Calculated properties

| formula | theory | remark | barrier along the proposed path, relative to the adsorbed reactant [eV] |
|---|---|---|---|
| Mo(PF3)_ads → Mo_ads + PF3_ads on molybdenum (110) | rev-vdW-DF2 | this method missed its lab check; no saddle, as the path falls straight to the products; the top lies below the separated reactants or products | 0.24 |